ThFe (P21/m, monoclinic) was studied in GGA-PBEsol, where its magnetic moment per atom equals 0.00 μB/atom. HfSbSiSe6 (Cm, monoclinic) was studied in r2SCAN+rVV10, where its magnetic moment per atom equals 0.00 μB/atom.